Within MACE-MPA-0 (machine-learned potential), NiAgCu5 [R3m] (remark: without LO-TO splitting) is found to have a top zone-centre optical mode of 240 cm-1. InSbSe [No. 8] was studied in PET-OMat-S+D3(BJ) (machine-learned potential) (remark: without LO-TO splitting), where its top zone-centre optical mode equals 208 cm-1.